DFT results

Crystal	Symmetry	Case	Theory	Formation energy [eV/atom]	observed
Li2ThRe2O7	I4/mmm	-	r2SCAN	-2.2	-
Sr2CoSbO6	C2/m	no spin	r2SCAN+U	-2.2	-
K2PdBr3F3	Fmm2	-	r2SCAN+rVV10	-1.7	-
F4 H3 Na1	R-3	-	r2SCAN+rVV10	-2.1	-
F4 O2 P2	P-1	-	r2SCAN+D4	-2.4	-
As2 In2 Sr1	P63/mmc	-	r2SCAN+rVV10	-0.8	-
Bi2 Mn2 Ra1	P-3m1	-	r2SCAN	-0.4	-
Ca1 Mg1 Te2	I-42d	-	HSEsol	-1.3	-
Lu1 Na3 O5 Sn1	C2/m	-	r2SCAN	-2.3	-
K2ICl2	I4/m	-	r2SCAN	-1.7	-
TiCuSn	P63mc	-	PBE	-0.2	-
MnVO3	P-1	-	r2SCAN+U	-2.3	-
Hg2NBr	P63/mmc	-	r2SCAN+rVV10	0.1	Hg2NBr (phase not stated): formation enthalpy = 15 kcal/mol
Na1 Rb2 Te4 Tl1	P-6m2	-	r2SCAN+rVV10	-0.7	-
Mn2O3	R-3	-	r2SCAN	-2.1	Mn2O3 (cubic, Ia-3): formation enthalpy = -959 kJ/mol
F13 Fe4	Cm	-	r2SCAN+U	-2.4	-
Cl3 Hg1 Na1	I-4m2	-	r2SCAN+rVV10	-1.3	-
Cu1 Hf2 Re1	Fm-3m	-	r2SCAN	-0.3	-
As2 Eu1 Os2	I4/mmm	-	r2SCAN	-0.4	-
Y3Cu4Sn4	Immm	-	r2SCAN	-0.6	-
Mn1 O2	P-3m1	-	r2SCAN+U	-1.8	Mn1 O2 (pyrolusite, β, P42/mnm): formation enthalpy = -520.03 kJ/mol
Ge3 Pt2 Rh3	Pbam	no spin	r2SCAN	-0.4	-
TlNd(CN)4	P4/nbm	-	r2SCAN	0.0	-
Ag1 Cs2 P1 S4	P21/m	-	r2SCAN+rVV10	-0.9	-